According to r²SCAN, VFe5Al2 (space group I4/mmm) has a magnetic moment of 1.35 μ_B/atom.

According to r²SCAN+U, MgMnP2O7 (space group C2) has a maximum integrated spin magnetization within an atomic sphere of 4.24 μB.

At the r²SCAN level, MgInGaO4 (space group R3m) shows an ab-plane hole mass of 4.1 mₑ and a hole effective mass along the c axis of 4.2 mₑ.

At the r²SCAN level, InRhF6 (space group R-3) shows an ab-plane effective electron mass of 2.8 mₑ and an electron effective mass along c of 1.5 mₑ.